DFT results

Task: estimate the DFT-r2SCAN result for V_Ga near the interface of SiO2 on polar Al0.25Ga0.75N surfaces (5.8 Å deep in Al0.25Ga0.75N, measured from interface 1 (metal-polar (0001) face of Al0.25Ga0.75N against SiO2), 4 N neighbours) (remark: one site in one model; not converged with the cell's size; an unsure charge correction; the same calculation in HSE06 missed its lab check).
Answer: E_t − E_v (-1/-2), Al0.25Ga0.75N 1.19 eV and E_t − E_v (-2/-3), Al0.25Ga0.75N 1.64 eV

Q: What does DFT-r2SCAN give for an interfacial N dangling bond backed by three Ga, with Cl added, in Si3N4 on the polar faces of Al0.25Ga0.75N (d = 1.0 Å into Al0.25Ga0.75N, interface 2: N-polar Al0.25Ga0.75N(000-1)/Si3N4) (remark: one site in one model; a metastable level in HSE06; a lower structure may be missing; the passivant doesn't stay bonded at the defect; the defect moves or rebonds away from this site; the same calculation in HSE06 missed its lab check)?
A: The E_t − E_v (-1/-2), Al0.25Ga0.75N is 1.20 eV.